Simulation summary

At the r2SCAN level, cubic AlCoLa₄ (space group F4̄3m, No. 216) shows a number of electrons per f.u. not assigned to any atom of 0.02.